Simulation summary

Crystal  System  Theory  Remark  Distance from the vacancy to the nearest Ta atom after relaxation [angstrom]  Distance from the vacancy to the nearest Sc atom after relaxation [angstrom]  Distance from the vacancy to the nearest N atom after relaxation [angstrom]  Distance from the vacancy to the nearest Al atom after relaxation [angstrom]
wurtzite-phase Al₀.₆₇Sc₀.₃₃N (0001) layer between two grounded Ta-terminated TaN (111) contacts  8 cation planes thick, ordered alloy with zigzag chains of the rarer cation, rock-salt TaN strained to fit the film, abrupt single-domain model, polarized from bottom to top, with one N vacancy in the outermost layer at the bottom interface, one per 55 Å², neutral cell  r2SCAN+rVV10  not checked against measurements; the electrode is strained by up to 5.4%; an electrode reconstructed  1.97  2.04  2.84  1.78